DFT results

Calculations on trigonal NbSiC2 (space group P3m1) (+2% biaxial strain in the (0001) plane, other dimensions held) with PBEsol yield a DOS within ~0.2 eV of E_F of 0.344 states/eV per atom, an energy difference ΔE with respect to the unstrained lattice of 12.51 meV/atom and a mean in-plane stress σ_∥ (positive = tensile) of 8.412 GPa.
Calculations on Sn3S2Se (space group P-3m1) with LDA yield a Hill shear modulus of 35.27 GPa, a VRH Young's modulus of 89.19 GPa, a C11 of 109.2 GPa, a C12 of 32.42 GPa, a C13 of 48.95 GPa and a C33 of 88.60 GPa.
With PBEsol, we obtain for tetragonal In2Cd (space group I4/mmm) a mass density of 7.683 g/cm^3, a mean nearest-neighbour distance of 3.163 Å, a unit-cell parameter a of 3.781 Å, a c-axis lattice parameter of 10.34 Å and a ⟨d⟩ from the In site to its 10 NNs of 3.239 Å.
Calculations on trigonal AgCrS2 (space group P-3m1) (on the lattice of NaCrS2) with PBEsol yield a mean nearest-neighbour distance of 2.519 Å and a ⟨d⟩ from the Ag site to its 6 NNs of 2.814 Å.
With LDA, we obtain for NiAs-type NiTe (-3% uniaxial strain along [0001], other dimensions held) a lowest ω_opt(Γ) (< 0 if imaginary) of 104.8 cm⁻¹.
With LDA, we obtain for monoclinic Hg11Ga4P4Cl16 (space group C2/m) (+2% uniaxial strain along [001], other dimensions held) a mean nearest-neighbour distance of 2.270 Å, a minimum first-shell coordination distance d_min of Ga of 2.132 Å and a d_max from Ga to its first coordination shell of 2.188 Å.
Calculations on rhombohedral Al7Te10 (space group R32) (+1% biaxial strain in the (10-10) plane, other dimensions held) with PBEsol yield an energy difference ΔE with respect to the unstrained lattice of 0.929 meV/atom and a mean in-plane stress σ_∥ (positive = tensile) of 0.506 GPa.
Calculations on rhombohedral Al4C3 (+4.5% biaxial strain in the (0001) plane) with r2SCAN yield a theoretical direct band gap of 2.164 eV.
With PBEsol+SOC, we obtain for orthorhombic Ga4PAs3 (space group Amm2) a conduction-band effective mass of 0.03 m_0. As measured, GaP0.25As0.75 (alloy, F-43m) has an electron mass of 0.15 m_e (5.7e+18 carriers per cm³, 300 K, n-type, reflectivity and Faraday rotation).
With PBEsol, we obtain for rhombohedral Mn2Fe4CdPb (space group R-3m) a magnetization M of 1.83 μB/atom.
With PBE, we obtain for trigonal CuZn2O3 (space group P3m1) a DOS within ~0.2 eV of E_F of 0.532 states/eV per atom.
With PBE, we obtain for BaZnNF (space group P4/nmm) an incompressibility of 70 GPa.